{"compound": "3C-SiC", "space_group": "F-43m", "system": "Mo on Si's site, charge +2, no free-carrier scattering", "method": "PBEsol (partly with r2SCAN force constants) + T-matrix and Boltzmann transport", "remark": "the same calculation in r2SCAN missed its lab check on dopants that give free carriers; the defect's scattering is probably a little low; may not be converged in the phonon mesh; rough, as it's largely extrapolated to long waves; from a small supercell, whose images affect the defect strongly", "κ_ph (T = 300 K, n_def = 1 × 10²¹ cm⁻³) [W m⁻¹ K⁻¹]": 66.1}